Calculations on interstitial Rh in amorphous Ta$_{3}$N$_{5}$ (q = +1, ensemble mean over amorphous models, lowest-energy site in each) with DFT (r2SCAN) (remark: this method missed its lab check; a learned potential made the glass) yield a first-neighbour distance of the Rh atom of 2.04 angstrom.

With DFT-PBEsol, we obtain for substitutional Rh (Pt site) at the 1/2⟨110⟩ dislocation of 60° character in platinum [Fm$\bar{3}$m] (b = 1/2⟨110⟩, ξ ∥ ⟨110⟩, (111) glide plane, defect repeated periodically every 8.3 Å along the line) a distance between Rh and its closest neighboring atom in the bulk of 2.75 angstrom and a q_Löwdin(Rh), bulk of 0.11 e.